## CsNiC2N2Br [I4/mmm], neutral C-on-N antisite, 28-atom cell
r2SCAN meta-GGA results
net spin magnetisation per cell: 3 Bohr magnetons
maximum spin magnetic moment on a single atom: 1.612 Bohr magnetons

## TaTcIrAl [F-43m], (110) surface, 8.7 Å film
rev-vdW-DF2 results
mean density of states in a window of roughly ±0.2 eV centred on E$_{F}$: 0.557 states/eV per atom